Simulation summary

Within the study of a magnetic slab (r2SCAN+rVV10), B2 CoFe (face: (1 1 0)) is found to have a theoretical surface Eg for one spin channel of a metallic magnet of 0.00 eV. When CoFe (phase not stated) is measured, the band gap is 0 eV (metallic, no gap).